Computed values

| formula | system | method | remark | segregation energy from its most stable form, off the lattice sites beside an empty Si site, in bulk NiSi2 (negative if bound) (most stable site) [eV] |
|---|---|---|---|---|
| C substituting for Si at the coincidence interface of Si-terminated NiSi2(111) with Ta-terminated WC-type TaN(0001) | one solute atom per 0.88 nm², matched at 7:12 surface cells, rotated by 10.9°, TaN strained by -1% and -1% | DFT (PBEsol) | not checked against measurements; an idealized interface, with no sites tried inside the TaN | -2.35 |